Simulation summary

crystal; symmetry; case; functional; remark; result
In3Ga2AlP6; P3m1; neutral P vacancy (site 2 of 6), 36-atom cell; PBEsol; doubtful: the moment doesn't fit the electron count, so bands are partly filled on this k-mesh; "net spin moment of the cell 0.559 μB; largest spin moment on one atom 0.053 μB"
Ga2Al3P3As2; R3m; -; PET-MAD-S 1.6 (machine-learned potential); -; volume 21 Å³/atom
AlInO3(11-20) surface; R3c; film thickness 10.4 Å; PBE; -; ionization energy 6.6 eV
NiSi4TiZr2; Pm; -; PBE; doubtful: it includes the strain energy of another functional's geometry; formation energy -0.6 eV/atom
BiSeTh; P4/nmm; -; r2SCAN; -; density of states within about 0.4 eV of the Fermi level 0.643 states/eV per atom
chalcopyrite AgGaS2(110) surface; I-42d; film thickness 4.1 Å; r²SCAN+D4; -; electron affinity 3.6 eV
Cl2Cs2F4Si; I4/mmm; -; r²SCAN+rVV10; doubtful: it includes the strain energy of another functional's geometry; formation energy -2.9 eV/atom
C7Ge; P-43m; -; LDA; -; lattice constant a 3.818 Å
rock-salt CZr; -; neutral V(C), 32-site supercell, μ_C at the C-rich limit; MACE-MPA-0 (machine-learned potential); -; formation energy 0.9 eV
InGaZnO4; R3m; (11-20) surface, 5.0 Å film; revPBE+D3; doubtful: it includes the strain energy of another functional's geometry; surface energy 1.5 J/m2
S2Ta; R-3m; 2D sheet, 2-layer-thick film; rev-vdW-DF2; -; density of states within about 0.2 eV of the Fermi level 0.516 states/eV per atom
AuSn2(001) surface; I4/mmm; film thickness 19.4 Å; LDA; -; surface energy 0.4 J/m2